Formula	Symmetry	System	Method	Remark	CBM depth below vacuum [eV]
orthorhombic GeSbTe	Pnna, #52	atomically thin sheet, 1 layer	HISS	-	3.60
ScVO3	R-3	(11-20) surface, 10.3 Å film	HISS	doubtful: this k-mesh is coarse for a metal	3.15
monoclinic ordered Ga₀.₄Al₀.₆As(010)	Cm, #8	8.0 Å film	HSE06	-	3.94
Cd3S2Te	Imm2	(100) surface, 4.3 Å film	HSE06	-	3.33
rhombohedral InAl₄N₂P₃(11-20)	R3m, #160	5.5 Å film	r2SCAN+rVV10	-	4.39
tetragonal Pb₃SeTe₂(110)	P4/nmm, #129	9.6 Å film	SCAN+rVV10	-	3.83
BeTl₂SiTe₄	-	(100)-oriented slab, about 8 Å thick (on the ordered crystal's own axes), with Se for the outermost Te	r2SCAN	-	4.91
orthorhombic SrGeOSe₂(100)	P2₁2₁2₁, #19	7.0 Å film	HISS	-	2.68
orthorhombic CsGaH₄(100)	Pnma, #62	14.8 Å film	HSE06	-	1.00
rhombohedral Na₂TiTeO₆(11-20)	R-3, #148	10.8 Å film	LDA	-	4.80
MgZn₂P₂	-	(11-20)-oriented slab, about 8 Å thick (on the ordered crystal's own axes), with Be for the outermost Zn	HSE06	-	3.45
rhombohedral CdInSbSe(11-20)	R3m, #160	13.4 Å film	r2SCAN	-	4.08
ScTlGeBr6	P312	(11-20) surface, 10.5 Å film	r2SCAN	-	3.73
monoclinic Al₄GaP₃As₂(010)	Cm, #8	7.8 Å film	r2SCAN	-	4.12
Cd2HgO3	Imm2	(010) surface, 21.7 Å film	PBEsol	-	5.73
tetragonal ordered GaP₀.₂As₀.₈(100)	I-4m2, #119	7.9 Å film	HSE12s	-	3.85